DFT results

| Formula | Space group | Theory | Cell volume per atom [A^3/atom] |
|---|---|---|---|
| trigonal GeSi2 | P3m1 | r2SCAN meta-GGA | 21 |